Calculated properties

1. SnAlCu6 (Pmm2, no. 25): PBE formation energy per atom -0.08 eV/atom